With HSE06 hybrid DFT, we obtain for WY2SiO8 in I-4 a volume per atom of 12 Å³/atom. Calculations on Nb5B8Cl2 in R-3m with r2SCAN, from the Fermi surface yield a mean intraband plasma frequency of 5.08 eV. With rev-vdW-DF2, we obtain for Pb2C in P42/mnm a magnetic moment per atom of 0.0 μB/atom. Calculations on Rh2LuAs2 in I4/mmm with r2SCAN meta-GGA yield a magnetic moment per atom of 0.0 μB/atom. With r2SCANh, we obtain for In3CuTl2Se6 in R3m a calculated smallest direct gap of 1.14 eV and a density of 6.97 g/cc. Calculations on orthorhombic lanthanum indium oxide with r2SCAN meta-GGA yield an optical dielectric constant of 4.48, a min ω_opt(Γ) of 75 1/cm and a highest phonon frequency at Γ with the non-analytical term correction of 611 1/cm. Calculations on SnPb2F6 in P2/c with r2SCAN meta-GGA yield a density of 7.04 g/cc, an energy above the convex hull of competing phases of -7 meV per atom and a cohesive energy (E_coh) of 4.09 eV per atom. Calculations on PdCaH in Pmma with r2SCAN meta-GGA yield a magnetic moment per atom of 0.0 μB/atom. With r2SCAN+rVV10, we obtain for Y8C3I10 in C2/m a density of 5.35 g/cc, an energy above the convex hull of competing phases of 22 meV per atom, a cohesive energy (E_coh) of 4.74 eV per atom and a density of states at the Fermi level of 0.24 per eV per atom. Calculations on Cu2CdBr4 in I-4 with r2SCAN meta-GGA yield an enthalpy of formation of -0.6 eV per atom. Calculations on Mg2LiIO6 in R3 with r2SCAN meta-GGA (remark: without LO-TO splitting) yield a highest phonon wavenumber at q = 0 (without LO–TO splitting) of 714 1/cm. With r2SCAN meta-GGA, we obtain for SnCa2Sr3S6 in Cmcm a density of 3.52 g/cc, an energy above the convex hull of competing phases of 47 meV per atom and a cohesive energy (E_coh) of 4.63 eV per atom. With r2SCAN meta-GGA, we obtain for PaPS in P21/c an electronic dielectric permittivity εel (r2SCAN meta-GGA) of 17.06. With isotropic Eliashberg theory in r2SCAN, we obtain for Th2La in P-3m1 a superconducting critical temperature Tc (isotropic Migdal–Eliashberg, r2SCAN) of 8.0 K. With DFT (PBEsol), we obtain for BaHg2In6 in P4/mmm an enthalpy of formation of -0.2 eV per atom. Calculations on NaOH in Cmcm with r2SCAN meta-GGA (remark: without LO-TO splitting) yield a highest phonon wavenumber at q = 0 (without LO–TO splitting) of 3690 1/cm.